Zn7Al [No. 139] by r2SCAN -> colour CIELAB (L*) 95, colour CIELAB (a*) 3, colour CIELAB (b*) 12, colour CIELAB (C*) 12
YbCu3Mn4O12 [Im-3] by r2SCAN+U -> colour CIELAB (L*) 57, colour CIELAB (a*) 4, colour CIELAB (b*) -3, colour CIELAB (C*) 5
AuZn3 [Pmmn] by r2SCAN -> colour CIELAB (L*) 84, colour CIELAB (a*) 0.00, colour CIELAB (b*) -5, colour CIELAB (C*) 5
Y5Ru2Au [I4/mcm] by r2SCAN -> colour CIELAB (L*) 81, colour CIELAB (a*) 0.00, colour CIELAB (b*) 3, colour CIELAB (C*) 3
Au5Zn2Al2 [No. 12] by r2SCAN -> colour CIELAB (L*) 88, colour CIELAB (a*) 1, colour CIELAB (b*) 0.00, colour CIELAB (C*) 1
Cu2SeS3 [Pm] by r2SCAN -> colour CIELAB (L*) 47, colour CIELAB (a*) 16, colour CIELAB (b*) -14, colour CIELAB (C*) 22
YPt2Ag [No. 123] by r2SCAN -> colour CIELAB (L*) 81, colour CIELAB (a*) 2, colour CIELAB (b*) -1, colour CIELAB (C*) 2
ZrIr2Si2 [No. 129] by r2SCAN -> colour CIELAB (L*) 75, colour CIELAB (a*) -6, colour CIELAB (b*) 0.00, colour CIELAB (C*) 6
CuAl [No. 19] by r2SCAN -> colour CIELAB (L*) 89, colour CIELAB (a*) -1, colour CIELAB (b*) 1, colour CIELAB (C*) 1
TaV2Mo [No. 123] by r2SCAN -> colour CIELAB (L*) 80, colour CIELAB (a*) -3, colour CIELAB (b*) 1, colour CIELAB (C*) 3
TiRh3Ga2 [No. 65] by r2SCAN -> colour CIELAB (L*) 76, colour CIELAB (a*) -1, colour CIELAB (b*) -3, colour CIELAB (C*) 3
Zr3Ru2 [No. 123] by r2SCAN -> colour CIELAB (L*) 78, colour CIELAB (a*) 1, colour CIELAB (b*) 2, colour CIELAB (C*) 3
InSnSb [P63mc] by r2SCAN+rVV10 -> colour CIELAB (L*) 88, colour CIELAB (a*) 1, colour CIELAB (b*) 0.00, colour CIELAB (C*) 1
Zr2Pt9Sn [No. 123] by r2SCAN -> colour CIELAB (L*) 81, colour CIELAB (a*) 2, colour CIELAB (b*) -3, colour CIELAB (C*) 3
Ta5Nb4In2 [No. 12] by r2SCAN -> colour CIELAB (L*) 79, colour CIELAB (a*) 0.00, colour CIELAB (b*) 5, colour CIELAB (C*) 5
Zr4InGa [No. 124] by r2SCAN -> colour CIELAB (L*) 76, colour CIELAB (a*) 0.00, colour CIELAB (b*) 1, colour CIELAB (C*) 1
Sr2PtZn3Ge4 [No. 115] by r2SCAN -> colour CIELAB (L*) 73, colour CIELAB (a*) 5, colour CIELAB (b*) -7, colour CIELAB (C*) 8
SrRh2P2 [No. 139] by r2SCAN -> colour CIELAB (L*) 69, colour CIELAB (a*) 5, colour CIELAB (b*) 3, colour CIELAB (C*) 6
Ga5Al2 [No. 127] by r2SCAN -> colour CIELAB (L*) 96, colour CIELAB (a*) 1, colour CIELAB (b*) 0.00, colour CIELAB (C*) 1
Mg5Al2 [No. 12] by r2SCAN -> colour CIELAB (L*) 95, colour CIELAB (a*) 0.00, colour CIELAB (b*) -1, colour CIELAB (C*) 1
Sr3Pd2Al4 [No. 12] by r2SCAN -> colour CIELAB (L*) 82, colour CIELAB (a*) 0.00, colour CIELAB (b*) 6, colour CIELAB (C*) 6
Zr6RuAl2 [No. 189] by r2SCAN -> colour CIELAB (L*) 77, colour CIELAB (a*) -1, colour CIELAB (b*) -1, colour CIELAB (C*) 1
Sr2Ag4Zn3Sn [No. 115] by r2SCAN -> colour CIELAB (L*) 91, colour CIELAB (a*) -1, colour CIELAB (b*) 4, colour CIELAB (C*) 4
LaZn2Sn2 [No. 139] by r2SCAN -> colour CIELAB (L*) 83, colour CIELAB (a*) 1, colour CIELAB (b*) 3, colour CIELAB (C*) 3
TmAlSi [Cmcm] by r2SCAN -> colour CIELAB (L*) 78, colour CIELAB (a*) 2, colour CIELAB (b*) -1, colour CIELAB (C*) 2
MgHfIr2 [No. 225] by r2SCAN -> colour CIELAB (L*) 77, colour CIELAB (a*) 15, colour CIELAB (b*) 12, colour CIELAB (C*) 19
La2Ni4ZnAs3 [No. 115] by r2SCAN -> colour CIELAB (L*) 72, colour CIELAB (a*) -3, colour CIELAB (b*) 2, colour CIELAB (C*) 3
Sr3Pd4Zn2 [No. 12] by r2SCAN -> colour CIELAB (L*) 75, colour CIELAB (a*) 1, colour CIELAB (b*) 6, colour CIELAB (C*) 6
MoPdPt14 [No. 123] by r2SCAN -> colour CIELAB (L*) 90, colour CIELAB (a*) 0.00, colour CIELAB (b*) 2, colour CIELAB (C*) 2
PtCuZn2 [No. 123] by r2SCAN -> colour CIELAB (L*) 82, colour CIELAB (a*) 11, colour CIELAB (b*) 17, colour CIELAB (C*) 20
Y2Co3Si [No. 166] by r2SCAN -> colour CIELAB (L*) 77, colour CIELAB (a*) 3, colour CIELAB (b*) 2, colour CIELAB (C*) 3
Nb2C [Pnnm] by r2SCAN -> colour CIELAB (L*) 77, colour CIELAB (a*) -2, colour CIELAB (b*) 2, colour CIELAB (C*) 3